With LDA on r2SCAN+rVV10 geometries, we obtain for a ferroelectric o-phase (Pca21) HfO₂ (001) layer between two grounded Ti-terminated TiN (111) contacts (8 cation planes thick, rock-salt TiN strained to fit the film, abrupt single-domain model, polarization counted from cubic fluorite, with 1 O added for each outermost cation at its top interface, polarized away from the top interface) (remark: not checked against measurements; includes any change in the interface's reconstruction) an uncorrected change in energy on oxygen uptake by the stoichiometric interface, with O₂ at 0 K as reference of -5.29 eV per O added. Calculations on a shorted capacitor of polar (Pca21) ZrO2 (001) between W(110) electrodes (8 cation planes thick, bcc W strained to fit the film, abrupt single-domain model, polarization counted from cubic fluorite, with 1/2 O added for each outermost cation at its top interface, polarized away from the top interface) with RPBE on r2SCAN+rVV10 geometries (remark: not checked against measurements; includes any change in the interface's reconstruction) yield an uncorrected change in energy on oxygen uptake by the stoichiometric interface, with O₂ at 0 K as reference of -3.43 eV per O added. Calculations on a polar o-phase (Pca21) Hf₀.₅Zr₀.₅O₂ (001) layer between two grounded Si-terminated CoSi₂ (001) contacts (8 cation planes thick, ordered alloy, fluorite-type CoSi2 strained to fit the film, abrupt single-domain model, polarization counted from cubic fluorite, with 1/2 O added for each outermost cation at its top interface, polarized toward the top interface) with LDA on r2SCAN+rVV10 geometries (remark: not checked against measurements; the electrode is strained by up to 5.1%; includes any change in the interface's reconstruction) yield an uncorrected change in energy on oxygen uptake by the stoichiometric interface, with O₂ at 0 K as reference of -4.22 eV per O added.